Task: estimate the r2SCAN + one-dimensional multiphonon theory with HSE06 coupling result for H in an interstitial position paired with C on the O site in ordered Hf0.5Zr0.5O2 (Pc, no. 7) (O site, 2 Hf + 1 Zr neighbours at a mean 2.11 Å, net moment 1 μB at charge +2 and 0 μB at charge +1, metastable form at charge +1) (remark: it has rearranged away from the named sites; one charge is never the lowest (negative U); the host also self-traps holes; depends on where the coupling is taken; such values missed their lab check badly, and real capture can be far faster).
Answer: direct non-radiative multiphonon capture cross-section for holes at 300 K, defect initially in charge state +1 7.9e-18 cm²